Simulation summary

* freestanding (011)-oriented ZrO₂ thin film 8 cation layers thick, cut from the ferroelectric orthorhombic Pca2_1 phase, bulk P along [001], H₂O surface density of 4 per 38 Å² on each of the two faces: r2SCAN+rVV10 (remark: not checked against measurements) interlayer spacing between cation layers 1 and 2 (numbered from the positively polarized surface) 1.633 Å, interlayer spacing between cation layers 2 and 3 (numbered from the positively polarized surface) 1.863 Å, interlayer spacing between cation layers 3 and 4 (numbered from the positively polarized surface) 1.798 Å, interlayer spacing between cation layers 4 and 5 (numbered from the positively polarized surface) 1.817 Å, interlayer spacing between cation layers 5 and 6 (numbered from the positively polarized surface) 1.801 Å, interlayer spacing between cation layers 6 and 7 (numbered from the positively polarized surface) 1.782 Å
* titanium mononitride (#225), (110) biaxial tension, equal in-plane strains, zero out-of-plane normal stress: r2SCAN meta-GGA (remark: run without spin, though a magnetic state lies lower at the highest stress) stiffness of the softest long-wavelength acoustic mode at 8% biaxial strain 86.7 GPa
* gas-phase reaction CH3C(CH2)OH → CH2CCH2 + H2O: r2SCAN+rVV10//PBE0-D3(BJ) (remark: not checked against measurements) ΔrH(298 K) 127.9 kJ mol⁻¹
* tetragonal (P42/nmc) Hf0.5Zr0.5O2 with Ti on 6.25% of the cation sites, clamped to the polar phase's (001) plane at -1% biaxial strain, in its own lowest orientation, one quasi-random Hf15Zr15Ti2O64 cell: r2SCAN+rVV10 mean Born dynamical charge of Ti 5.19 e, mean Born dynamical charge of Hf 5.33 e, mean Born dynamical charge of Zr 5.41 e, mean Born dynamical charge of O -2.68 e
* WC (P-6m2), Mn migration by the vacancy mechanism, on W's site, paired with a vacancy of W: r2SCAN meta-GGA Bader atomic charge of manganese in the transition-state configuration 1.03 e, m_Mn at the TS 2.06 Bohr magnetons, defect relaxation volume in the saddle-point configuration -2.6 Å3, shortest Mn-C interatomic distance at the saddle point 2.16 Å
* formation of the Cl⁺ fragment ion from gaseous AlCl₂(AsH₃)⁺ by neutral loss of AlCl(AsH₃): ωB97M-V//ωB97X-D3(BJ) (remark: not checked against measurements) D(0 K) 9.89 eV
* amorphous In-Ga-Zn oxide (In:Ga:Zn = 3:2:1), In atom (neighbours O at 2.14, 2.16, 2.17 and 2.27 Å; H at 1.79 Å; nearest metal Ga at 2.98 Å; 1.79 Å from the defect) at an O vacancy holding two H (charge +2; as one H on metal and a hydroxyl; the missing O was bonded to 2 In and 1 Zn; nearest metals In at 1.9 Å, Zn at 2.3 Å, In at 2.6 Å, Ga at 2.9 Å and Ga at 3.3 Å): r2SCAN meta-GGA (remark: such values missed their lab check, which had only other elements; a learned potential made the glass) nuclear quadrupole interaction constant C_Q(¹¹⁵In) -221 MHz, η (EFG) 0.79
* bare ruthenium(0001), reaction RuO4 → RuO3* + O* at a full inhibitor layer of pivalic acid (bound by tBuCOOH → C5H9O2* + ½ H2; 3.8 per nm²), less one molecule per cell,, 1.57 nm² supercell: r2SCAN+rVV10 (remark: an unconfirmed saddle; other bonds change too) shorter forming-or-breaking Ru-O distance at the TS 2.03 Å, TS Ru···O distance, longer reacting contact 2.50 Å